Pd<sub>5</sub>TlP (palladium thallium phosphide) (space group P4/mmm, tetragonal) by r²SCAN => total magnetic moment per atom 0.00 μB/atom
GeMoO4 (space group C2/m) by GGA-PBEsol => total magnetic moment per atom 0.00 μB/atom
Ca2Zn5Ge (space group P21/m) by r²SCAN => total magnetic moment per atom 0.00 μB/atom
Ti<sub>2</sub>W<sub>2</sub>C<sub>3</sub> (titanium tungsten carbide) (space group C2/m, monoclinic) by r²SCAN => total magnetic moment per atom 0.00 μB/atom
BaAuSb (barium gold antimonide) (space group P6<sub>3</sub>/mmc, hexagonal) by GGA-PBEsol => total magnetic moment per atom 0.00 μB/atom
beta-nickelous oxalate by r2SCAN+U => total magnetic moment per atom 0.00 μB/atom
SrYScTe<sub>4</sub> (strontium yttrium scandium telluride) (space group P2/m, monoclinic) by r²SCAN => total magnetic moment per atom 0.00 μB/atom
InNb<sub>3</sub>O<sub>9</sub> (indium niobium oxide) (space group P2<sub>1</sub>, monoclinic) by r2SCAN+rVV10 => total magnetic moment per atom 0.00 μB/atom
Bi<sub>2</sub>NiO<sub>6</sub> (bismuth nickel oxide) (space group P4<sub>2</sub>/mnm, tetragonal) by r²SCAN => total magnetic moment per atom 0.00 μB/atom
uranium difluoride dioxide (space group R-3m, rhombohedral) by HSE06+D3 => total magnetic moment per atom 0.00 μB/atom
LiGeI<sub>3</sub> (space group Cmc2<sub>1</sub>, orthorhombic) by HSE06+D3 => total magnetic moment per atom 0.00 μB/atom
Tc3Co4Ge (space group I4/mmm) by r²SCAN => total magnetic moment per atom 0.00 μB/atom
ditantalum pentoxide (space group Pmmn, orthorhombic) by r²SCAN => total magnetic moment per atom 0.00 μB/atom
Ga<sub>8</sub>As<sub>7</sub>P (space group F-43m, cubic) by HSE => total magnetic moment per atom 0.00 μB/atom
AcPd<sub>2</sub>Si<sub>2</sub> (actinium palladium silicide) (space group C2/c, monoclinic) by r²SCAN => total magnetic moment per atom 0.00 μB/atom
ZnGaAsTe (space group R3m, rhombohedral) by HSE06+D3 => total magnetic moment per atom 0.00 μB/atom
Ti<sub>2</sub>MoCu intermetallic (space group Fm-3m, cubic) by r²SCAN => total magnetic moment per atom 0.00 μB/atom
La<sub>3</sub>P<sub>2</sub>S (space group Immm, orthorhombic) by r2SCAN+rVV10 => total magnetic moment per atom 0.00 μB/atom
1T-LiTiSe2 (space group P-3m1) by r2SCAN+rVV10 (remark: the magnetic order is undecided) => total magnetic moment per atom 0.25 μB/atom
Cd4OF6 (space group P42/nmc) by r²SCAN => total magnetic moment per atom 0.00 μB/atom
Ta<sub>4</sub>AlC<sub>2</sub> (tantalum aluminum carbide) (space group Cmcm, orthorhombic) by r²SCAN => total magnetic moment per atom 0.00 μB/atom
calcium tellurite (space group R-3, rhombohedral) by r²SCAN => total magnetic moment per atom 0.00 μB/atom
LiMn<sub>16</sub>O<sub>32</sub> (lithium manganese oxide) (space group Pm, monoclinic) by r2SCAN+U (remark: the magnetic order is undecided) => total magnetic moment per atom 0.02 μB/atom
Pd<sub>8</sub>InBi<sub>2</sub> intermetallic (space group Immm, orthorhombic) by r²SCAN => total magnetic moment per atom 0.00 μB/atom
GeSb<sub>4</sub>Se<sub>4</sub> (space group P-3m1, trigonal) by r2SCANh => total magnetic moment per atom 0.00 μB/atom
Cs<sub>2</sub>NiCl<sub>5</sub> (cesium nickel chloride) (space group P4/mmm, tetragonal) by r2SCANh => total magnetic moment per atom 0.00 μB/atom
CuAu<sub>6</sub>Zn<sub>2</sub> intermetallic (space group P4<sub>2</sub>/mnm, tetragonal) by r²SCAN => total magnetic moment per atom 0.00 μB/atom
In<sub>3</sub>GaO<sub>6</sub> (indium gallium oxide) (space group R-3, rhombohedral) by r2SCAN+rVV10 => total magnetic moment per atom 0.00 μB/atom
BiAsTe3 (space group R3m) by optB86b-vdW => total magnetic moment per atom 0.00 μB/atom
In2SnSe (space group I-42d) by r2SCAN+rVV10 => total magnetic moment per atom 0.00 μB/atom
BaAuSn intermetallic (space group Imm2, orthorhombic) by r²SCAN => total magnetic moment per atom 0.00 μB/atom
InAlSe2 (space group I4/mcm) by HSE => total magnetic moment per atom 0.00 μB/atom